First-principles data

Crystal & System & Functional & Remark & Minimum nonbonded H(ads)···N(surf) distance [Å] \\
\hline
SiMe3(NHSiMe3) adsorbed on AlN(0001), with NH2 on three in four of the top Al atoms and NH3 on the rest & coverage 1.00 per nm², intact & r2SCAN+rVV10 & the slab has an unscreened polarization field & 2.56 \\